When the hexagonal ordered Ta0.5Nb0.5C (11-20) surface [P-6m2] (7.6 Å film) is calculated with PW91, the work function φ is 3.8 eV.
When a neutral Te vacancy in a sheet of Sc2SeTe2 (35-atom cell) is calculated with PBE (remark: doubtful), the work function φ is 4.7 eV.